When SiHN(CH3)2/C54-TiSi2(131) (Si/Ti-terminated, axis convention a < b < c) is calculated with optB88-vdW//rev-vdW-DF2 (remark: the same calculation in rev-vdW-DF2 missed its lab check), the energy of formation from CH4(g), NH3(g), SiH4(g) and H2(g) is -0.37 eV.

When the gas-phase dissociation Zn(NMe2) → Zn + NMe2 is calculated with ωB97M-V//ωB97X-D3(BJ) (remark: not checked against measurements), the D_0 is 0.32 eV.

When the selenium–tin neutral-atom pair in isolation (pair energy minus the sum of the isolated-atom energies, lowest state found) is calculated with scalar-relativistic ωB97M-V (remark: not checked against measurements), the interaction energy at a separation of 0.7 Å is 835.4 eV, the interaction energy at a separation of 0.8 Å is 510.8 eV, the interaction energy at a separation of 0.9 Å is 311.4 eV, the interaction energy at a separation of 1 Å is 192.6 eV, the interaction energy at a separation of 1.1 Å is 121.9 eV and the interaction energy at a separation of 1.2 Å is 78.41 eV.

When N on O's site in amorphous InGaZnO4 is calculated with r²SCAN (remark: a learned potential made the glass; not checked against measurements, and a related check on crystals missed), the σ of ε(+1/-1) over sites is 0.22 eV and the RMS deviation of E(+1/-1) − EV from its site average is 0.23 eV.

When the reaction O-H* + MoOF4 → O-MoOF3* + HF at a full inhibitor layer of (dimethylamino)trimethylsilane (bound by SiMe3(NMe2) + H* → SiC3H9* + C2H7N; 2.7 per nm²) on a-Al2O3 (7.2 OH/nm²) (surface cell area 1.11 nm², p = 10 Pa) is calculated with transition-state theory on r2SCAN+rVV10 (remark: not checked against measurements; one patch of a glass that a learned potential made; the slab has a lower form; with estimated vibrations), the log10(net TOF / s⁻¹) at 250 °C, without competing reactions is -2.9, the log10(net TOF / s⁻¹) at 400 °C, without competing reactions is -2.3 and the log10(net TOF / s⁻¹) at 550 °C, without competing reactions is -1.8.

We ran PBE0-D3(BJ)/SMD//B3LYP-D4 with 12 explicit outer waters on [Co(H2O)6]³⁺(aq) + C4H4O6²⁻(aq) ⇌ [Co(C4H4O6)(H2O)4]⁺(aq) + 2 H2O (ligand, in any protonation state: L-tartrate) (remark: the same calculation in ωB97M-V/SMD missed its lab check; the method's mean absolute error on like measurements is 2.2 log units) and found that its log10 of the complex formation constant at 25 °C is 13.7.

When the boron–bismuth neutral-atom pair in isolation (lowest state found, φ defined by V(r) = (Z_1Z_2e²/4πε_0r)φ(r)) is calculated with scalar-relativistic r2SCAN (remark: not checked against measurements; lacks spin-orbit coupling, which matters here), the screening function of the repulsive pair potential at 0.8 Å is 0.0196, the screening function of the repulsive pair potential at 0.9 Å is 0.0138, the screening function of the repulsive pair potential at 1 Å is 0.00980, the screening function of the repulsive pair potential at 1.1 Å is 0.00692, the screening function of the repulsive pair potential at 1.2 Å is 0.00480 and the screening function of the repulsive pair potential at 1.3 Å is 0.00322.

When the removal of one surface atom as SiBr3(g) on initially bare Si(100), with buckled dimers (p(2×2)), after adsorbing 8.5 Br per nm² (1.18 nm² cell) is calculated with HSE06//r2SCAN+rVV10 (remark: not checked against measurements; a rebuilt layer, which a real surface needn't reach; an upper bound), the lowest-energy removal cost among the sites examined, any ligands taken off the surface is 1.71 eV.

When RuO4 adsorbed on a full inhibitor layer of acetic acid (bound by AcOH + NH2* → C2H3O2* + NH3; 4.3 per nm²), less one molecule per cell, on amorphous Si3N4 with 4.3 NH2 and 4.3 NH per nm² (1.16 nm² cell) is calculated with rev-vdW-DF2//r2SCAN+rVV10 (remark: not checked against measurements; one patch of a glass that a learned potential made; the slab has a lower form), the adsorption energy for molecular (undissociated) adsorption, negative if favourable is -0.56 eV.

When a surface O atom (bonded to 3 Hf, and to Hf of the adsorbate; 0.4 Å below the adsorbate-free surface's top heavy atom) beside intact adsorbed HfCl4 on bare monoclinic HfO2(-111) (coverage 0.76 per nm²) is calculated with HSE06 ΔSCF on r2SCAN+rVV10 geometries (remark: its lab check passed, but had no case like this; partly dissociated, with a bond stretched by over 18%), the O 1s core-electron binding energy (CEBE) from the adsorbate-free substrate's vacuum level on a scale anchored to one measured line is 535.71 eV and the O 1s relative binding energy (substrate line set to zero) is 0.22 eV.

When the reaction O-[C5H13O2Si]* + MoO2Cl2 → O-MoO2Cl* + [C5H13O2Si]Cl at a full inhibitor layer of trimethoxy(propyl)silane (bound by Si(nPr)(OMe)3 + H* → SiC5H13O2* + CH4O; 1.8 per nm²) on TiN(111), with a full layer of O in the places of the next N, and H on one O in three (1.62 nm² cell) is calculated with rev-vdW-DF2//r2SCAN+rVV10 (remark: not checked against measurements; a surface atom is drawn up, over an unknown barrier; other bonds change too), the energy of the adsorbed products relative to the separated reactants is 0.37 eV and the reaction energy to the fully separated products, referenced to the separated reactants is 1.02 eV.

When gaseous CrS⁻ (sextet, anion of: chromium monosulfide) is calculated with ωB97M-V//ωB97X-D3(BJ) (remark: the quartet is spin-contaminated, so the true gap may differ much), the electronic spin-state splitting E_quartet − E_sextet is 0.41 eV.

When Ti segregated at the fcc Rh Σ5 (310)[001] symmetric tilt GB (substitutional solute on the Rh site, 1.09 atoms nm⁻²) is calculated with PBEsol + Landauer transport (remark: the same calculation in r2SCAN missed its lab check on pure metals' clean boundaries; may not be converged), the ΔRA relative to the clean boundary is 0.035 fΩ m², the AR is 0.579 fΩ m², the mean electron reflection probability is 57.6 % and the ballistic Landauer conductance per unit area is 0.9962 ×10¹⁵ S/m².

When BuNH2 adsorbed on α-cristobalite SiO2(101) with 4.9 single silanols per nm² (non-dissociative adsorption, θ = 0.61 nm⁻²) is calculated with r2SCAN+rVV10, the surface deformation energy is 0.45 eV, the deformation energy of the adsorbate is 0.02 eV, the interaction energy of the strained adsorbate and surface in the distortion/interaction analysis is -1.52 eV and the ΔEc,nl on adsorption (nonlocal dispersion term) is -0.29 eV.

We ran RPBE//rev-vdW-DF2 on the reaction Cu(cod)* → Cu(cyclo[CH2CH2CHCHCH2CHCHCH])* + H* on Cu(111) (cod: 1,5-cyclooctadiene) (remark: the barrier may be too low, as DFT didn't follow the whole path) and found that its forward barrier Ea,fwd, referenced to the adsorbed reactant is 1.51 eV.

We ran r2SCAN+rVV10 on polar orthorhombic (Pca21) HfO2 with uncompensated vacancies on 3.12% of the O sites ((111) film at -2% biaxial strain, Hf32O62 cell, uniform polarization reversal with oxygen crossing the cation planes, through Pbcm) and found that its mean anion displacement between the two polarization states, relative to the cations is 0.654 Å and its effective charge per anion over the polarization reversal path is -2.05 e.

When Si on Ru's site at the coherent twin boundary on (111) in Ru (Fm-3m) is calculated with r²SCAN, the Q_Bader(Si), site nearest the fault plane is 0.32 e, the nearest-neighbour distance of Si at the site closest to the fault plane is 2.664 Å, the net atomic charge of Si from Bader analysis, far from the fault is 0.26 e, the dNN(Si) far from the fault is 2.696 Å and the ΔV_rel at a site remote from the fault plane is -0.8 Å^3.

We ran r2SCAN+rVV10 on Mo(CO)6 adsorbed on a full inhibitor layer of C6H6 (bound by C6H6 → C6H5* + ½ H2; 2.6 per nm²) on bare Mo(110) surface (1.54 nm² surface unit cell) (remark: not checked against measurements; it binds more strongly between the inhibitors) and found that its adsorption energy for molecular (undissociated) adsorption, negative if favourable is -0.57 eV.

We ran r2SCAN+rVV10 with PBEsol's Born charges and ε∞ on Sr2TiO4:Sn (Ruddlesden-Popper structure, 2 Sn in place of Ti per 4 f.u.) (lowest arrangement found, stress-free, space group Cmmm, the ideal Ruddlesden-Popper cell's axes a ≤ b, single domain at 0 K and fixed strain) (remark: this method missed its lab check; its symmetry isn't settled) and found that its smallest principal component of the static permittivity tensor is 16.2, its principal static dielectric constant ε2 (ε1 ≤ ε2 ≤ ε3) is 28.8 and its largest principal static dielectric constant is 29.3.

When HfO2, tetragonal, S.G. P42/nmc, 18.8% of cation sites occupied by Ce (unstressed, disorder represented by a single Hf26Ce6O64 quasirandom cell) is calculated with r2SCAN+rVV10 (remark: the tetragonal cell is distorted, and is tetragonal only on average), the effective coordination number of Ce is 7.6, the average first-shell bond length of Ce is 2.311 Å, the effective coordination number of Hf is 6.6, the average first-shell bond length of Hf is 2.135 Å, the effective coordination number of O is 3.4 and the average first-shell bond length of O is 2.161 Å.

We ran DD-PBE0 on a single H2O inserted into amorphous In-Ga-Zn oxide (3:1:2 cation ratio) as an intact molecule or an OH pair (averaged over void-adjacent sites) (remark: a learned potential made the glass; not checked against measurements, and a related check on crystals missed) and found that its energy difference ΔE (two hydroxyls minus intact molecule) is -0.68 eV.

We ran r2SCAN-D4//ωB97X-D3(BJ) on gaseous IrMe (name: methyliridium) (remark: the singlet is spin-contaminated, so the true gap is probably about twice this) and found that its electronic energy of the singlet state with respect to the triplet state is 0.39 eV.

When H2S/monolayer WSe2, freestanding (non-dissociative adsorption, θ = 0.66 nm⁻²) is calculated with RPA@PBEsol//r2SCAN+rVV10 (remark: not checked against measurements), the E_slab+ads − E_slab − E_ads,free is -0.12 eV.

We ran HISS on an N vacancy with added H near the interface of pseudomorphic Al0.25Ga0.75N on GaN(0001) (1.6 Å into the GaN from its (0001) gallium-face interface with Al0.25Ga0.75N (interface 1)) (remark: one site in one model; its depth differs with its charge; not checked against measurements) and found that its dissociation energy for release of a free H atom, defect charge q = +1 in both initial and final states is 1.30 eV.